Relaxed structures from a DFT study of Cd on Ga's site at the Ga core of the 30° Shockley partial in GaSb (F-43m)

They can include metastable forms and reference structures, such as a clean host or a free molecule. Learned potentials proposed many of the starting structures, and made any amorphous part.

The defect in the dipole's cell (CdGa287Sb288, charge -1), relaxed in r2SCAN:
576
Lattice="23.1983 -21.2788 1.0439 21.9976 21.2788 -0.9209 0 0 17.3492" pbc="T T T"
Sb 13.517 10.185 -0.386
Ga 31.075 11.068 -0.31
Sb 18.607 6.638 -0.195
Sb 26.134 6.62 -0.16
Ga 21.119 7.511 -0.16
Ga 28.631 7.497 -0.216
Sb 21.088 10.166 -0.175
Sb 28.594 10.151 -0.224
Ga 23.595 11.046 -0.169
Ga 16.045 11.056 -0.248
Sb 16.07 13.718 -0.219
Ga 26.094 14.588 -0.164
Sb 23.711 3.083 -0.074
Ga 18.674 3.985 -0.123
Ga 26.208 3.966 -0.098
Sb 23.594 13.702 -0.133
Ga 18.594 14.597 -0.144
Sb 26.122 17.244 -0.085
Sb 18.659 17.254 -0.056
Ga 21.181 18.154 -0.028
Ga 23.824 0.43 0.058
Ga 16.46 0.452 0.06
Sb 14.018 -0.48 0.15
Ga 14.036 -3.143 0.305
Ga 29.06 -3.095 0.269
Sb 31.693 -7.501 0.438
Sb 34.25 -3.868 0.443
Ga 11.609 -6.827 0.501
Ga 34.213 -6.55 0.537
Sb 11.628 -4.213 0.509
Sb 9.077 -7.579 0.641
Ga 6.609 -3.127 0.773
Ga 36.832 -3.052 0.9
Sb 6.654 -0.449 0.933
Ga 4.218 0.483 1.044
Sb 44.606 -0.458 1.18
Ga 42.127 0.439 1.248
Sb 37.047 -0.439 1.303
Sb 4.567 3.124 1.303
Ga 7.122 3.992 1.374
Sb 7.179 6.653 1.478
Ga 37.32 4.085 1.604
Sb 37.371 6.717 1.65
Ga 9.716 7.505 1.692
Sb 12.361 3.048 1.832
Sb 34.848 3.291 1.794
Ga 32.365 7.564 1.806
Sb 32.34 10.204 1.829
Ga 12.255 11.106 1.755
Sb 14.812 6.639 1.864
Sb 29.893 6.625 1.942
Sb 17.313 10.177 1.936
Sb 10.37 -0.673 2.005
Ga 14.868 3.98 1.95
Ga 29.963 3.965 2.016
Sb 22.377 6.623 2.018
Ga 17.332 7.519 1.958
Ga 24.88 7.501 2.009
Sb 24.845 10.155 1.995
Ga 27.344 11.034 1.952
Ga 19.829 11.054 1.991
Sb 19.842 13.711 2.028
Sb 27.333 13.686 1.985
Ga 22.352 14.596 2.047
Sb 32.395 -0.512 2.148
Sb 19.944 3.092 2.07
Sb 27.471 3.084 2.073
Ga 22.447 3.969 2.082
Sb 22.404 17.253 2.133
Ga 24.91 18.152 2.111
Sb 25.128 -0.454 2.217
Ga 20.093 0.443 2.245
Ga 27.622 0.429 2.182
Ga 22.76 -17.272 2.345
Sb 17.607 -0.449 2.29
Ga 12.736 0.441 2.263
Sb 20.259 -18.171 2.377
Sb 22.827 -14.616 2.427
Ga 25.336 -13.733 2.439
Ga 22.83 -6.638 2.44
Sb 22.768 -3.985 2.371
Ga 17.752 -3.102 2.396
Ga 25.271 -3.106 2.377
Ga 17.857 -13.691 2.489
Sb 25.359 -11.077 2.471
Sb 17.859 -11.045 2.518
Ga 20.354 -10.169 2.471
Ga 27.872 -10.199 2.519
Sb 20.329 -7.518 2.455
Sb 27.859 -7.546 2.493
Ga 15.312 -6.662 2.535
Sb 15.271 -4.007 2.482
Sb 30.327 -4.015 2.478
Ga 32.826 -3.086 2.521
Ga 30.369 -6.662 2.579
Ga 10.338 -3.262 2.615
Cd 34.815 0.647 2.558
Sb 32.941 -11.094 2.686
Ga 12.849 -10.223 2.66
Sb 12.834 -7.58 2.693
Sb 35.475 -7.495 2.744
Ga 7.825 -6.711 2.827
Sb 7.842 -4.068 2.886
Ga 38.011 -6.653 2.987
Ga 8.115 0.456 2.992
Sb 38.067 -3.998 3.073
Ga 40.612 -3.123 3.167
Sb 3.058 -0.459 3.218
Ga 0.586 0.454 3.284
Sb 40.892 -0.47 3.405
Ga 38.407 0.369 3.473
Sb 8.434 3.072 3.528
Sb 38.52 3.073 3.713
Ga 36.11 7.554 3.842
Ga 10.999 3.889 3.923
Sb 10.995 6.579 3.894
Ga 33.657 4.165 3.984
Sb 33.588 6.776 3.99
Ga 13.516 7.506 4.006
Sb 13.517 10.184 3.952
Ga 31.093 11.057 4.022
Sb 18.601 6.63 4.143
Ga 28.642 7.51 4.115
Sb 28.6 10.163 4.11
Ga 16.042 11.062 4.093
Sb 16.061 13.726 4.126
Sb 16.152 3.092 4.162
Sb 31.234 3.071 4.16
Ga 18.668 3.975 4.218
Ga 26.211 3.964 4.236
Sb 26.145 6.62 4.174
Ga 21.114 7.508 4.178
Sb 21.089 10.164 4.16
Ga 23.597 11.047 4.167
Sb 23.606 13.705 4.201
Ga 18.585 14.598 4.2
Ga 26.11 14.593 4.171
Sb 26.16 17.254 4.247
Ga 31.268 0.381 4.348
Sb 23.716 3.085 4.261
Sb 18.643 17.254 4.293
Ga 21.161 18.152 4.317
Sb 21.389 -0.451 4.399
Sb 28.787 -0.457 4.418
Ga 16.292 0.448 4.429
Ga 23.874 0.434 4.377
Sb 23.999 -18.161 4.507
Ga 26.519 -17.261 4.524
Ga 21.507 -3.103 4.531
Sb 13.792 -0.474 4.544
Ga 19 -17.283 4.563
Sb 19.077 -14.621 4.639
Sb 26.593 -14.605 4.612
Ga 21.575 -13.73 4.604
Sb 21.594 -11.071 4.637
Ga 24.099 -10.187 4.637
Sb 24.082 -7.531 4.619
Ga 26.591 -6.654 4.647
Ga 19.073 -6.644 4.626
Sb 19.016 -3.991 4.562
Sb 26.538 -4 4.57
Ga 14.009 -3.124 4.645
Ga 29.044 -3.102 4.61
Ga 29.117 -13.723 4.68
Sb 29.154 -11.06 4.703
Ga 16.603 -10.181 4.7
Sb 16.581 -7.532 4.69
Sb 14.119 -11.089 4.795
Ga 31.681 -10.175 4.828
Sb 31.694 -7.502 4.771
Ga 11.547 -6.652 4.847
Sb 34.234 -3.867 4.767
Ga 34.214 -6.548 4.871
Sb 11.523 -3.981 4.861
Sb 9.071 -7.573 4.978
Ga 6.67 -3.14 5.102
Ga 36.812 -3.06 5.237
Sb 6.923 -0.474 5.209
Ga 34.843 0.681 5.173
Ga 4.423 0.454 5.334
Sb 44.522 -0.459 5.551
Ga 42.046 0.446 5.629
Sb 4.597 3.112 5.629
Sb 37.167 -0.449 5.688
Ga 7.138 3.985 5.692
Sb 7.192 6.648 5.802
Ga 37.332 4.042 5.91
Sb 37.359 6.684 5.987
Ga 9.724 7.504 6.023
Sb 34.867 3.183 6.098
Ga 12.256 11.108 6.091
Sb 12.322 3.029 6.188
Sb 14.8 6.622 6.206
Ga 32.353 7.583 6.184
Sb 32.336 10.218 6.189
Ga 14.848 3.956 6.294
Ga 29.956 3.968 6.302
Sb 29.885 6.629 6.279
Ga 17.323 7.507 6.295
Ga 24.883 7.499 6.34
Sb 17.311 10.167 6.269
Sb 24.844 10.152 6.331
Ga 19.829 11.046 6.326
Ga 27.343 11.029 6.291
Sb 27.328 13.68 6.328
Sb 19.95 3.091 6.404
Sb 27.463 3.083 6.412
Ga 22.451 3.969 6.418
Sb 22.38 6.623 6.352
Sb 19.848 13.704 6.359
Ga 22.358 14.594 6.378
Ga 24.922 18.157 6.434
Sb 32.732 -0.38 6.473
Ga 20.122 0.442 6.541
Sb 22.417 17.251 6.458
Sb 17.642 -0.454 6.56
Sb 25.077 -0.461 6.588
Ga 27.552 0.427 6.566
Sb 20.244 -18.166 6.717
Ga 22.75 -17.267 6.686
Sb 22.761 -3.992 6.716
Ga 17.755 -3.106 6.72
Ga 25.262 -3.112 6.718
Sb 22.824 -14.61 6.766
Ga 17.847 -13.712 6.822
Ga 25.333 -13.718 6.779
Sb 25.366 -11.061 6.809
Ga 20.346 -10.179 6.812
Sb 20.321 -7.526 6.8
Sb 27.881 -7.52 6.831
Ga 22.821 -6.646 6.783
Sb 15.274 -4.011 6.802
Sb 30.368 -3.962 6.811
Ga 12.569 0.424 6.762
Sb 17.851 -11.061 6.859
Ga 27.882 -10.179 6.859
Ga 15.318 -6.664 6.86
Ga 30.4 -6.624 6.909
Ga 32.88 -3.011 6.861
Sb 32.944 -11.095 7.022
Ga 12.849 -10.225 6.961
Sb 12.837 -7.584 6.958
Sb 35.471 -7.493 7.08
Ga 10.308 -3.258 7.139
Ga 7.82 -6.723 7.17
Ga 38.002 -6.638 7.332
Sb 7.819 -4.083 7.259
Sb 38.044 -3.974 7.428
Ga 40.593 -3.113 7.514
Sb 3.117 -0.451 7.477
Ga 7.945 0.483 7.496
Ga 0.641 0.455 7.559
Sb 10.294 -0.666 7.75
Sb 40.793 -0.454 7.796
Ga 38.3 0.465 7.921
Sb 8.397 3.095 7.884
Sb 38.512 3.13 8.076
Sb 10.987 6.586 8.236
Ga 36.105 7.558 8.175
Ga 10.979 3.901 8.272
Ga 33.645 4.023 8.297
Sb 33.616 6.678 8.313
Ga 13.511 7.508 8.344
Sb 13.518 10.185 8.287
Sb 28.593 10.151 8.449
Ga 16.045 11.057 8.425
Ga 31.073 11.07 8.364
Sb 16.17 3.089 8.497
Sb 31.18 3.115 8.494
Sb 18.608 6.635 8.478
Sb 26.132 6.62 8.514
Ga 21.119 7.51 8.513
Ga 28.63 7.496 8.454
Sb 21.09 10.165 8.498
Ga 23.597 11.044 8.503
Sb 16.073 13.721 8.451
Sb 23.597 13.701 8.54
Ga 18.597 14.597 8.529
Ga 26.096 14.586 8.509
Ga 31.377 0.465 8.585
Sb 23.711 3.082 8.601
Ga 18.674 3.983 8.55
Ga 26.208 3.966 8.573
Sb 26.125 17.243 8.587
Sb 18.664 17.254 8.614
Ga 21.187 18.152 8.645
Sb 28.887 -0.447 8.71
Ga 23.818 0.429 8.737
Ga 16.459 0.452 8.733
Sb 24.011 -18.161 8.833
Ga 26.53 -17.262 8.847
Sb 14.018 -0.48 8.823
Sb 21.33 -0.452 8.753
Ga 19.014 -17.274 8.911
Sb 26.6 -14.605 8.939
Ga 21.575 -13.726 8.944
Sb 18.999 -3.989 8.902
Sb 26.549 -3.988 8.906
Ga 21.493 -3.104 8.87
Ga 29.061 -3.097 8.943
Sb 19.075 -14.615 8.98
Ga 29.126 -13.732 9.009
Sb 21.599 -11.069 8.975
Sb 29.157 -11.066 9.037
Ga 16.589 -10.188 9.037
Ga 24.104 -10.182 8.976
Sb 16.563 -7.535 9.03
Sb 24.092 -7.526 8.956
Ga 19.057 -6.644 8.966
Ga 26.602 -6.644 8.983
Ga 14.035 -3.143 8.979
Sb 14.093 -11.069 9.131
Sb 31.691 -7.5 9.11
Sb 34.225 -3.876 9.112
Ga 31.681 -10.176 9.162
Ga 11.608 -6.827 9.175
Ga 34.211 -6.559 9.212
Sb 11.627 -4.213 9.183
Sb 9.076 -7.577 9.316
Ga 6.61 -3.126 9.444
Ga 36.774 -3.029 9.596
Sb 6.659 -0.448 9.605
Ga 4.225 0.484 9.715
Sb 44.617 -0.461 9.855
Ga 42.142 0.441 9.916
Sb 4.57 3.125 9.976
Ga 7.124 3.993 10.047
Sb 36.929 -0.382 10.062
Sb 7.181 6.654 10.152
Ga 37.318 4.045 10.288
Sb 37.351 6.686 10.327
Ga 9.718 7.505 10.366
Ga 12.258 11.102 10.429
Sb 12.362 3.048 10.506
Sb 34.828 3.223 10.502
Sb 14.813 6.638 10.537
Ga 32.358 7.573 10.479
Sb 32.336 10.211 10.505
Ga 14.868 3.979 10.624
Sb 29.887 6.632 10.617
Ga 17.333 7.515 10.63
Sb 17.316 10.172 10.605
Ga 27.343 11.034 10.626
Sb 10.371 -0.672 10.678
Sb 19.942 3.091 10.744
Sb 27.464 3.086 10.749
Ga 29.952 3.974 10.685
Sb 22.375 6.624 10.692
Ga 24.878 7.502 10.682
Sb 24.844 10.156 10.67
Ga 19.832 11.051 10.663
Sb 19.847 13.708 10.699
Sb 27.333 13.687 10.659
Ga 22.357 14.593 10.72
Sb 32.513 -0.434 10.83
Ga 22.446 3.97 10.755
Sb 22.411 17.25 10.805
Ga 24.916 18.15 10.784
Sb 25.12 -0.455 10.897
Ga 12.737 0.441 10.936
Ga 20.086 0.442 10.919
Ga 27.612 0.431 10.862
Ga 22.767 -17.266 11.018
Sb 22.766 -3.989 11.047
Sb 17.601 -0.449 10.964
Sb 20.267 -18.17 11.05
Sb 22.832 -14.611 11.101
Ga 25.342 -13.724 11.113
Sb 25.367 -11.066 11.146
Ga 20.346 -10.179 11.146
Sb 20.325 -7.526 11.13
Ga 22.826 -6.643 11.115
Ga 17.75 -3.103 11.07
Ga 25.269 -3.107 11.054
Ga 17.844 -13.713 11.165
Sb 17.849 -11.062 11.193
Ga 27.882 -10.184 11.194
Sb 27.876 -7.526 11.169
Ga 15.31 -6.662 11.21
Sb 15.27 -4.007 11.156
Sb 30.352 -3.976 11.157
Ga 32.865 -3.05 11.212
Ga 12.847 -10.223 11.334
Ga 30.392 -6.635 11.253
Ga 10.337 -3.26 11.289
Ga 34.809 0.71 11.347
Sb 32.943 -11.093 11.361
Sb 12.832 -7.58 11.368
Sb 35.479 -7.498 11.416
Ga 7.823 -6.705 11.499
Sb 7.841 -4.064 11.56
Ga 38.014 -6.65 11.653
Sb 38.069 -3.989 11.735
Ga 8.116 0.456 11.666
Ga 40.619 -3.125 11.835
Sb 3.072 -0.46 11.889
Ga 0.606 0.456 11.95
Sb 40.896 -0.47 12.062
Ga 38.421 0.387 12.157
Sb 8.434 3.072 12.202
Sb 38.541 3.081 12.401
Ga 36.11 7.553 12.519
Ga 11 3.888 12.597
Sb 10.996 6.578 12.568
Sb 13.519 10.181 12.626
Ga 33.633 4.169 12.668
Sb 33.586 6.779 12.656
Ga 13.517 7.504 12.68
Ga 31.087 11.071 12.692
Sb 16.152 3.093 12.837
Sb 31.212 3.089 12.842
Sb 18.6 6.63 12.818
Sb 26.14 6.625 12.848
Ga 28.635 7.514 12.791
Sb 21.089 10.165 12.836
Sb 28.598 10.167 12.785
Ga 23.597 11.047 12.843
Ga 16.045 11.055 12.76
Sb 16.068 13.717 12.786
Ga 26.11 14.593 12.846
Sb 23.712 3.087 12.935
Ga 18.668 3.975 12.893
Ga 26.205 3.969 12.911
Ga 21.113 7.508 12.853
Sb 23.606 13.705 12.877
Ga 18.59 14.593 12.87
Sb 26.16 17.254 12.923
Ga 23.859 0.435 13.049
Ga 31.284 0.405 13.016
Sb 18.651 17.25 12.96
Ga 21.168 18.15 12.986
Sb 21.378 -0.452 13.072
Sb 28.805 -0.452 13.082
Ga 16.29 0.448 13.104
Sb 24.006 -18.159 13.179
Ga 19.022 -17.277 13.238
Ga 26.524 -17.258 13.197
Sb 19.013 -3.993 13.236
Sb 26.543 -3.994 13.245
Ga 21.503 -3.104 13.205
Sb 13.79 -0.474 13.219
Sb 19.081 -14.617 13.314
Sb 26.597 -14.601 13.286
Ga 21.58 -13.726 13.278
Sb 21.597 -11.068 13.312
Ga 24.102 -10.183 13.311
Sb 24.086 -7.527 13.294
Ga 19.071 -6.646 13.3
Ga 26.597 -6.648 13.323
Ga 14.009 -3.123 13.32
Ga 29.052 -3.097 13.291
Ga 29.12 -13.72 13.354
Sb 29.157 -11.057 13.377
Ga 16.601 -10.184 13.373
Sb 16.579 -7.534 13.363
Sb 31.699 -7.496 13.447
Sb 34.249 -3.875 13.45
Sb 14.117 -11.09 13.468
Ga 31.683 -10.172 13.501
Ga 11.546 -6.649 13.521
Ga 34.223 -6.559 13.546
Sb 11.522 -3.978 13.535
Sb 9.067 -7.562 13.65
Ga 6.67 -3.139 13.778
Ga 36.825 -3.076 13.912
Sb 6.925 -0.474 13.885
Ga 34.905 0.706 13.865
Ga 4.425 0.455 14.011
Sb 44.541 -0.461 14.209
Ga 42.072 0.447 14.279
Sb 4.597 3.113 14.304
Sb 37.201 -0.459 14.352
Ga 7.138 3.984 14.366
Sb 7.192 6.648 14.477
Ga 37.349 4.052 14.591
Sb 37.362 6.692 14.665
Ga 9.723 7.503 14.697
Sb 34.874 3.208 14.763
Ga 32.345 7.6 14.846
Ga 12.257 11.103 14.766
Sb 12.322 3.029 14.863
Sb 14.8 6.622 14.882
Sb 17.31 10.168 14.943
Sb 32.332 10.231 14.853
Ga 14.848 3.956 14.97
Ga 29.946 3.975 14.995
Sb 22.379 6.624 15.028
Sb 29.882 6.635 14.953
Ga 17.323 7.508 14.97
Ga 24.881 7.5 15.018
Sb 24.843 10.154 15.007
Ga 19.828 11.047 15.001
Ga 27.342 11.031 14.967
Sb 19.846 13.705 15.035
Sb 27.327 13.682 15.005
Sb 32.754 -0.373 15.119
Sb 19.949 3.092 15.08
Sb 27.456 3.086 15.085
Ga 22.45 3.971 15.094
Ga 22.357 14.594 15.053
Sb 22.414 17.252 15.134
Ga 24.92 18.158 15.109
Sb 17.64 -0.453 15.235
Sb 25.071 -0.461 15.249
Ga 20.119 0.443 15.217
Ga 27.544 0.43 15.227
Sb 20.256 -18.165 15.391
Ga 22.76 -17.264 15.359
Sb 22.829 -14.608 15.44
Sb 22.76 -3.992 15.389
Ga 17.754 -3.106 15.394
Ga 25.261 -3.111 15.391
Ga 12.568 0.425 15.438
Ga 17.852 -13.709 15.499
Ga 25.338 -13.715 15.453
Sb 17.852 -11.058 15.533
Sb 25.369 -11.058 15.483
Ga 20.348 -10.178 15.486
Ga 27.886 -10.175 15.534
Sb 20.321 -7.525 15.473
Sb 27.888 -7.514 15.505
Ga 15.318 -6.663 15.534
Ga 22.821 -6.645 15.456
Sb 15.274 -4.009 15.476
Sb 30.382 -3.951 15.49
Ga 32.904 -3.011 15.544
Ga 12.848 -10.221 15.633
Sb 12.837 -7.581 15.631
Ga 30.408 -6.616 15.588
Sb 32.944 -11.097 15.696
Sb 35.473 -7.5 15.759
Ga 7.818 -6.721 15.848
Ga 10.307 -3.257 15.815
Sb 7.818 -4.081 15.936
Ga 38.011 -6.666 15.995
Sb 38.065 -4.013 16.086
Ga 40.602 -3.121 16.181
Sb 3.114 -0.45 16.152
Ga 0.636 0.455 16.234
Ga 7.943 0.483 16.174
Sb 10.293 -0.665 16.428
Sb 40.835 -0.46 16.434
Ga 38.368 0.465 16.577
Sb 8.395 3.095 16.56
Sb 38.523 3.134 16.753
Ga 10.978 3.9 16.947
Sb 10.985 6.586 16.91
Ga 36.107 7.568 16.853
Ga 33.642 4.056 16.98
Sb 33.611 6.702 16.963
Ga 13.51 7.508 17.019
Sb 16.171 3.09 17.173
Sb 31.189 3.111 17.168
Ga 31.373 0.456 17.256
Sb 21.334 -0.451 17.425
Sb 28.876 -0.446 17.356
Sb 24.011 -18.161 17.509
Ga 26.53 -17.263 17.523
Ga 21.494 -3.102 17.544
Ga 19.02 -17.27 17.581
Sb 26.599 -14.606 17.614
Ga 21.579 -13.724 17.618
Sb 21.601 -11.066 17.649
Ga 24.105 -10.182 17.649
Sb 24.091 -7.526 17.629
Ga 19.059 -6.641 17.64
Sb 19 -3.987 17.576
Sb 26.549 -3.988 17.577
Sb 19.081 -14.61 17.655
Ga 29.125 -13.733 17.683
Sb 29.157 -11.067 17.712
Ga 16.592 -10.183 17.711
Sb 16.565 -7.531 17.703
Ga 26.601 -6.644 17.656
Sb 14.095 -11.061 17.803
Ga 31.681 -10.176 17.836
